Computed values

According to r²SCAN, Cs2PoBr6 (Fm-3m) has a unit-cell edge length a of 11.16 Å. Measurements on it find a = 10.99 Å (face-centered cubic).
At the r²SCAN level, a Bi-for-Ge substitution in a sheet of Ge2PtSe2Te2 (1-in-10 replacement) shows a unit-cell edge length a of 3.860 Å, a unit-cell edge length b of 11.55 Å, a thickness t measured between outermost atomic centres of 6.535 Å, a ⟨dNN⟩ (dopant site, 4-fold coordination) of 2.822 Å and a relative variation of the area per atom of 2.104 %.
According to PBEsol, Y6Pd4MgGa (I4/mmm) has a formation energy per atom of -0.7 eV per atom.
According to PBEsol, a Co5Ga4Al(101) slab (P4/mmm) (11.1-Å-thick slab) has a net magnetic moment μ of 0.2 Bohr magnetons per atom.
According to HSE06, Ti4MoAl3 (I4/mmm) has an atomic volume of 16 Å3/atom.
At the HSE06 level, a ScZrGa4(010) slab (Imm2) (13.1-Å-thick slab) (remark: doubtful: it includes the strain energy of another functional's geometry) shows a surface energy γ of 1.6 J/m2.
According to r²SCAN+D3(BJ), a neutral S-on-Se antisite in Sn5S8Se2 (P-3m1) (45-atom cell, from the pure elements) has a defect formation energy of -0.3 eV.
According to optPBE-vdW, a (100)-oriented film of Ag4Zn5 (~8 Å thick ({110} of the parent cubic lattice), outermost Ag replaced by Au) has a near-Fermi-level density of states (DOS, window half-width ≈ 0.2 eV) of 0.350 states/eV per atom.